Formula & Space group & Method & Computed bandgap [eV] \\
\hline
Na$_{2}$SrSbF & P4/mmm & r²SCANh & 1.76 \\